{"formula": "P₂O₅(100) (Pnma)/HfO₂(110) (Pca2₁) interface", "xc": "r²SCAN+rVV10 with HSE06 band edges", "hole barrier from P₂O₅ into HfO₂ [eV]": -4.74, "electron barrier from HfO₂ into P₂O₅ [eV]": -3.17}
{"formula": "ScTaO₄(110) (P2/c) covered by WC(10-10) (P-6m2), coincidence cell 2", "xc": "r²SCAN+rVV10 with HSE06 band edges", "remark": "this method failed a lab check: a barrier's change between two metals on one substrate", "Schottky barrier Φ_n [eV]": 2.64, "Schottky barrier Φ_p [eV]": 3.16}
{"formula": "I4/mmm MoSi2(001) on I-4 Ni3P(110)", "xc": "r²SCAN+rVV10", "work of interfacial separation [J/m^2]": 3.10, "d_min (film–substrate) [Å]": 2.18, "work function of MoSi₂ minus that of Ni₃P [eV]": -0.260}
{"formula": "Rh(001) on top of Y₂O₃(110)", "xc": "r²SCAN+rVV10", "remark": "this method failed a lab check: a work of adhesion's change between two substrates", "work of separation (WoS) [J/m^2]": 1.89, "adhesion work (no more than twice the surface energy of the metal) [J/m^2]": 1.89, "equilibrium wetting angle θ_eq [°]": 113}
{"formula": "InAs(111)A (F-43m) covered by Ni₂In₃(0001) (P-3m1)", "xc": "r²SCAN+rVV10 with HSE06 band edges", "remark": "this method failed a lab check: a barrier's change between two metals on one substrate", "Schottky barrier Φ_n [eV]": -0.0472, "Schottky barrier Φ_p [eV]": 0.338}
{"formula": "W(110) on top of TiN(110)", "xc": "r²SCAN+rVV10", "work of separation (WoS) [J/m^2]": 3.93, "adhesion work (no more than twice the surface energy of the metal) [J/m^2]": 3.93, "equilibrium wetting angle θ_eq [°]": 89.7, "interfacial separation [Å]": 1.79}
{"formula": "LaYO₃(100) (Pnma)/CuInSe₂(110) (I-42d) interface", "xc": "r²SCAN+rVV10 with HSE06 band edges", "hole barrier from LaYO₃ into CuInSe₂ [eV]": -1.98, "electron barrier from CuInSe₂ into LaYO₃ [eV]": 3.63}
{"formula": "GaP(100)/Ru interface", "xc": "r²SCAN with HSE06 band edges", "remark": "this method failed a lab check: a barrier's change between two contacts on one III–V crystal; this method failed a lab check: a barrier's change between two nitrides or other such compounds on Si or Ge", "Schottky barrier Φ_n [eV]": 1.26, "Schottky barrier Φ_p [eV]": 0.973}
{"formula": "Pm-3m ZrRu(100) on Pm-3m Ti3AlC(100)", "xc": "r²SCAN+rVV10", "work of interfacial separation [J/m^2]": 4.41, "d_min (film–substrate) [Å]": 2.32, "work function of ZrRu minus that of Ti₃AlC [eV]": 0.273}
{"formula": "LaN(100) (Fm-3m)/BaO(100) (Fm-3m) interface", "xc": "r²SCAN+rVV10 with HSE06 band edges", "hole barrier from LaN into BaO [eV]": 1.65, "electron barrier from BaO into LaN [eV]": -0.937}
{"formula": "AlGaSb₂(110)/Al interface", "xc": "DFT-r2SCAN", "interface energy [J/m^2]": 0.945}
{"formula": "BaCu₂O₂(100) (I4₁/amd) with a WSe₂(0001) (P6₃/mmc) overlayer", "xc": "r²SCAN+rVV10", "work of interfacial separation [J/m^2]": 0.525, "d_min (film–substrate) [Å]": 2.45, "interface dipole Δ [eV]": 0.376}